Crystal  Space group  System  Theory  Remark  Result
Ti-Nb-Ir compound Ti$_{4}$Nb$_{4}$Ir  I4/mmm, #139  (110) face, 13.6 Å thick  r²SCAN+SOC  -  N(E) within ~0.2 eV of E$_{F}$ 1.270 states/eV per atom
Pt-Ni compound Pt$_{2}$Ni  I4/mmm, #139  (100) face, 6.8 Å thick  N12  -  N(E) within ~0.2 eV of E$_{F}$ 1.760 states/eV per atom; spin polarisation near the Fermi level -36.46 %; maximum local spin moment 0.798 Bohr magnetons
Fe-Rh-Al compound FeRh$_{3}$Al$_{2}$  P4/mmm, #123  (101) face, 11.2 Å thick  DFT (PBEsol)  -  N(E) within ~0.2 eV of E$_{F}$ 0.550 states/eV per atom; spin polarisation near the Fermi level -49.54 %; maximum local spin moment 3.229 Bohr magnetons
La-Y-In compound LaY$_{2}$In$_{6}$  P6/mmm, #191  -  DFT (PBEsol)  doubtful  N(E) within ~0.2 eV of E$_{F}$ 0.448 states/eV per atom